[transition-state theory on optB88-vdW//r²SCAN+rVV10] methylated amorphous SiO2 as a model for SiOCH, with 2.8 Si–CH3 nm⁻² and 1.4 OH nm⁻², reaction O-H* + Ge2H6 → O-GeH2(GeH3)* + H2, 1.45 nm² supercell, gas pressure 10 Pa (remark: r2SCAN+rVV10 missed its lab check on sticking probabilities; one patch of a glass that a learned potential made; the slab may have a lower form): log10 of the site-normalised net rate (s⁻¹) at 150 °C, parallel reactions not considered = -15.2, log10 of the site-normalised net rate (s⁻¹) at 250 °C, parallel reactions not considered = -12.3, log10 of the site-normalised net rate (s⁻¹) at 350 °C, parallel reactions not considered = -10.3, log10 of the site-normalised net rate (s⁻¹) at 450 °C, parallel reactions not considered = -8.8
[rev-vdW-DF2] N2O adsorbed on Ru(0001) precovered with 1.3 dmpd per nm², 1.59 nm² cell, dmpd: 2,4-dimethylpentadienyl (remark: this method missed its lab check on clean surfaces): chemisorption or physisorption energy (negative if bound) = -1.50 eV